- plumbic chloride (space group #15), at 3 GPa: rVV10 (remark: without LO-TO splitting) maximum zone-center phonon frequency (no LO-TO splitting) 319 cm^-1
- PdNb5 (space group #65): LDA electronic density of states near the Fermi level (within about 0.2 eV) 0.818 states/eV per atom
- Bi2SrO4 (space group #12), -1% uniaxial strain along [001]: PET-MAD-S 1.6+D3(BJ) (machine-learned potential) (remark: without LO-TO splitting) maximum zone-center phonon frequency (no LO-TO splitting) 679 cm^-1
- AuCrZr2 (space group #225): GGA-PBEsol electronic density of states near the Fermi level (within about 0.2 eV) 0.999 states/eV per atom, mean magnitude of the group velocity on the Fermi surface 2.923 10⁵ m/s, modulus of rigidity (Hill average) 36.83 GPa, Young's modulus E in the Hill approximation 102.4 GPa, C11 192.7 GPa, C12 135.6 GPa
- LaCd2 (space group Fd-3m): GGA-PBEsol lowest zone-center optical phonon frequency (negative if imaginary) 67.55 cm^-1, λ_e-ph 0.511, 300 K electron mean free path 4.526 nm
- Rh3AgGa2 (space group P2/m): HSE06 calculated bandgap 0.00 eV
- Cu2NaAgSe2 (space group #164): HSE06 (remark: doubtful: it includes the strain energy of another functional's geometry) E_f -0.49 eV atom⁻¹
- InGaSb2 (space group Pmm2): r²SCAN electronic density of states near the Fermi level (within about 0.2 eV) 0.369 states/eV per atom, mean magnitude of the group velocity on the Fermi surface 10.64 10⁵ m/s
- BeBiO3 (space group R3): DD-r2SCANH calculated bandgap 2.56 eV
- ZrNb2CN2 (space group I4mm): r2SCAN+SOC electronic density of states near the Fermi level (within about 0.2 eV) 0.305 states/eV per atom
- ZnMg5O6 (space group #115): HSE06 calculated bandgap 4.02 eV
- Cu2GdMg (space group #225): HSE06 electronic density of states near the Fermi level (within about 0.2 eV) 0.443 states/eV per atom, electron spin polarization in an energy window around E_F -7.29 %, modulus of rigidity (Hill average) 23.91 GPa, Young's modulus E in the Hill approximation 63.85 GPa, C11 99.90 GPa, C12 46.97 GPa
- CaLiCO3F (space group #187): GGA-PBEsol (remark: doubtful) hole effective mass (harmonic mean over directions) 1.322 m₀
- 1T-TiS2 (space group P-3m1), -2% uniaxial strain along [11-20]: rVV10 calculated bandgap 0.00 eV [measured: unstrained TiS2 (C6 (CdI2 type), P-3m1): optical gap 0.7 eV (298 K, near-stoichiometric, slightly Ti-rich)]
- Ga3Ir3TiHf2Mg3 (space group #44): r²SCAN calculated lowest direct band-gap energy E_dir 1.398 eV
- Co2CuAgO4 (space group #187): GGA-PBEsol hole effective mass (harmonic mean over directions) 3.722 m₀, modulus of rigidity (Hill average) 62.65 GPa, Young's modulus E in the Hill approximation 169.7 GPa, C11 300.9 GPa, C12 106.9 GPa
- BeHg3S4 (space group I-42m): PET-OMat-S+D3(BJ) (machine-learned potential) bulk modulus 66 GPa
- Cu4Pd3Zn (space group #229): r²SCAN (remark: doubtful: the cell and its end members may not have kept one structure) energy of mixing ΔE_mix (reference states: PdCu and ZnCu, both in space group Pm-3m) -41.48 meV per atom
- CaMgScIn (space group F-43m): MS2 average volume per atom 25.2 A^3/atom
- GaScN2 (space group #166), -1% uniaxial strain along [0001]: r²SCAN mean phonon thermal conductivity κ_ph at a temperature of 300 K 12.73 W m-1 K-1, lattice thermal conductivity perpendicular to the c axis at 300 K 13.47 W m-1 K-1, κ_ph ∥ c at 300 K 11.25 W m-1 K-1, mean phonon thermal conductivity κ_ph at 300 K, excluding phonon-isotope scattering 12.82 W m-1 K-1
- Al2GaP3 (space group #20): PET-OMat-S (machine-learned potential) average volume per atom 20.9 A^3/atom
- AlZn2YMg (space group #119): r²SCAN lowest zone-center optical phonon frequency (negative if imaginary) 110.7 cm^-1
- Ga2BaSb (space group #99): AM05 product of resistivity and electron mean free path in the ab plane 23.44 10⁻¹⁶ Ω m², c-axis resistivity scaling figure of merit (ρ_0λ) 199.6 10⁻¹⁶ Ω m²
- B2NP (space group #156): AM05 hole effective mass (harmonic mean over directions) 0.321 m₀